Computed values

With r2SCAN, we obtain for NaO(112̄0) surface (space group #194) (film thickness 7.4 Å) an ionization potential (IP) of 3.06 eV.

Calculations on a neutral vacant arsenic site (site 3 of 7) in Al₂Ga₄InAs₇ (space group #160) (42 atoms/cell) with r²SCAN+D3(BJ)-ATM (remark: doubtful: the moment doesn't fit the electron count, so bands are partly filled on this k-mesh) yield a cell spin magnetic moment of 0.875 μ_B and a highest spin moment of any atom of 0.096 μ_B.

Calculations on Ni₃Sb₂As₂(0 1 0) surface (space group #14) (film thickness 15.9 Å) with LDA yield a density of electronic states g(E) within roughly 0.2 eV on either side of the Fermi level of 0.565 states/eV per atom.

Calculations on ReTl₂Br₆ (space group #12) with rVV10 (remark: not the ground state; doubtful) yield a harmonic mean of the directional hole effective masses of 1.928 m_0.